DFT results

Within r²SCAN, Na₆PdPb₂ (R3̄m, rhombohedral) is found to have a net magnetic moment μ of 0.00 Bohr magnetons per atom.
Within RPBE, the (010) surface of Cd₂ZnTe₃ (Cc, monoclinic) (remark: relaxed again to a volume 10% larger than its try's) is found to have a hydrogen adsorption energy calculated with the RPBE functional of 1.69 eV.
Within rev-vdW-DF2, GeAs2Se4 (Cm) is found to have a net magnetic moment μ of 0.00 Bohr magnetons per atom.
Cu₂ZnSnTe₂S₂ (C2, monoclinic) was studied in r2SCAN+rVV10, where its V/N equals 23.6 Å^3/atom.
BaSrHfZrO₆ (F4̄3m, cubic) was studied in HSE06, where its calculated minimum direct band gap equals 5.00 eV and its bandgap calculated with spin–orbit coupling (SOC) equals 4.95 eV.
Within r2SCAN+rVV10, the (11-20) surface of CdAlSbSe (R3m) is found to have a semi-local DFT electron affinity (EA) of 4.21 eV and a semilocal IP of 5.18 eV.
CdBe₄Te₅ (I4̄m2, tetragonal) was studied in G₀W₀@r2SCAN (with r2SCAN's spin-orbit coupling added), where its calculated G0W0+SOC direct band gap equals 2.67 eV and its calculated direct QP gap minus fundamental QP gap (G_0W_0, SOC included) equals 0.00 eV.
Within the study of doping limits (r2SCAN, against HSE06's band edges), LiCaN (Pnma, orthorhombic) is found to have an n-type doping limit below the conduction band minimum of -0.19 eV and a p-type doping limit relative to the valence band maximum of 0.34 eV.
The (123) surface of Ag2BeSiO4 (I-4) was studied in r²SCAN (remark: may be polar), where its E_surf equals 0.91 J/m².
Within r²SCAN, the (100) surface of Mg₂IrAl (F4̄3m, cubic) is found to have a work function Φ of 3.42 eV.
Within HSEsol, Rb₁₆K₇NaRh₈Cl₄₈ (P3̄m1, trigonal) is found to have a calculated bandgap of 3.60 eV.
P at an interstitial site (Pᵢ) in Ni₅B₂ (C2/c, monoclinic) was studied in r²SCAN (remark: with one B atom pushed out of its site, with the framework broken), where its binding energy of a single interstitial P atom equals 0.23 eV.
Ca₆RuO₇(OH) (I4mm, tetragonal) was studied in r²SCAN, where its net magnetic moment μ equals 0.00 Bohr magnetons per atom.
Ca8In3 (P-1) was studied in r2SCAN+rVV10, where its elongation ratio of the Wulff shape equals 1.02, its Wulff shape flatness equals 1.06, its fractional area of the dominant set of symmetry-equivalent faces on the Wulff polyhedron equals 18 %, its surface energy weighted by Wulff facet area fractions equals 0.71 J/m², its formation energy of a 5 nm nanoparticle equals -0.234 eV atom⁻¹ and its sphericity (Wulff construction) equals 0.94.
Zr₉O₂N₄ (P3̄c1, trigonal) was studied in HSE06, where its calculated bandgap equals 0.00 eV.
Within r²SCAN, YCu₂Ga₂ (P4/nmm, tetragonal) is found to have a modulus of rigidity of 41 GPa and an E of 109 GPa.